isolated slab with 8 metal-atom layers built from bulk P42/nmc HfO2 in the (112) orientation, indexing cell: 3.6 × 3.6 × 5.2 Å, surface substitution: O → 2 F, count on each face: 3 per 36 Å² cell; r²SCAN+rVV10 (remark: not checked against measurements; it may have no barrier to the lower form; only metastable); mean bond length of O bound to 3 cations (at the face with the lower vacuum level): 2.03 Å; mean Bader charge of O bound to 3 cations (at the face with the lower vacuum level): -1.28 e
(-201)-cut slab of θ-Al2O3 (C2/m) with 6 cationic layers and vacuum on both sides, orientation referred to a 11.8 Å × 2.9 Å × 5.6 Å cell, 2×1 periodic cell, after adsorption of 4 H2O per 41 Å² on each face; r²SCAN+rVV10 (remark: not checked against measurements); mean bond length of O bound to 3 cations (at the surface): 1.81 Å; mean Bader charge of O bound to 3 cations (at the surface): -1.66 e; mean bond length of OH bound to 1 cation (at the surface): 1.75 Å; mean Bader charge of OH bound to 1 cation (at the surface): -0.81 e; mean bond length of OH bound to 3 cations (at the surface): 1.96 Å; mean Bader charge of OH bound to 3 cations (at the surface): -0.88 e
unsupported (101) nanosheet comprising 8 cationic layers of orthorhombic Pca21-ZrO2, polar along c, peroxide formed by adding 1 O to each face of the 37 Å² cell; r²SCAN+rVV10 (remark: not checked against measurements; it may have no barrier to the lower form; only metastable); mean bond length of O bound to 3 cations (at the polarization's negative face): 2.15 Å; mean Bader charge of O bound to 3 cations (at the polarization's negative face): -1.29 e; mean bond length of peroxide O bound to 1 cation (at the polarization's negative face): 2.00 Å; mean Bader charge of peroxide O bound to 1 cation (at the polarization's negative face): -0.57 e; mean bond length of peroxide O bound to 2 cations (at the polarization's negative face): 2.24 Å; mean Bader charge of peroxide O bound to 2 cations (at the polarization's negative face): -0.70 e
isolated slab with 4 metal-atom layers built from bulk non-polar Pbcn Hf0.5Zr0.5O2 in the (110) orientation, cations ordered in alternating Hf and Zr planes, 2 H2O added to each face of the 39 Å² surface cell, Miller indices for a 5.0 × 5.7 × 5.2 Å cell; r²SCAN+rVV10 (remark: not checked against measurements); mean bond length of O bound to 3 cations (at the surface): 2.10 Å; mean Bader charge of O bound to 3 cations (at the surface): -1.33 e; mean bond length of OH bound to 1 cation (at the surface): 2.00 Å; mean Bader charge of OH bound to 1 cation (at the surface): -0.66 e; mean bond length of OH bound to 2 cations (at the surface): 2.16 Å; mean Bader charge of OH bound to 2 cations (at the surface): -0.70 e
unsupported (01-11) film of hexagonal (P-3m1) La2O3, 6 cation layers thick, orientation referred to a 3.9 Å × 3.9 Å × 6.1 Å cell, 2×1 periodic cell, after adsorption of 3 HF per 55 Å² on each face; r²SCAN+rVV10 (remark: not checked against measurements); mean bond length of O bound to 3 cations (at the surface): 2.29 Å; mean Bader charge of O bound to 3 cations (at the surface): -1.33 e; mean bond length of O bound to 4 cations (at the surface): 2.40 Å; mean Bader charge of O bound to 4 cations (at the surface): -1.36 e; mean bond length of O bound to 5 cations (at the surface): 2.59 Å; mean Bader charge of O bound to 5 cations (at the surface): -1.38 e